DFT results

formula  symmetry  system  method  result
InGa7Se7S  P3m1, trigonal  at 4.5 GPa  r²SCAN+D3(BJ)  conduction-band effective mass 0.35 m0
Sc2AlNbO7  C2/m  C2/m order with 100% unlike pairs  SevenNet-l3i5 (machine-learned potential)  average volume per atom 13.6 Å^3/atom
HfRuGe  P-6m2, hexagonal  -  PET-OMAD-S (machine-learned potential)  average volume per atom 16.2 Å^3/atom
MgTiRh4Zn2  P4/mmm, tetragonal  -  SCAN  density of states N(E) averaged over approximately EF ± 0.2 eV 0.350 states/eV per atom